First-principles data

We ran ωB97M-V//ωB97X-D3(BJ) on gaseous Ta(OMe)3 (name: trimethoxotantalum) (remark: the ion is at best metastable) and found that its Ta 5d character of the excess-electron orbital in the relaxed anion is 82 %, its Ta 6s character of the excess-electron orbital in the relaxed anion is 6 %, its share of the attached electron's orbital in the relaxed anion not accounted for by the isolated atoms' occupied shells is 5 % and its root-mean-square radius of the excess electron's orbital at the optimized anion geometry is 1.6 Å.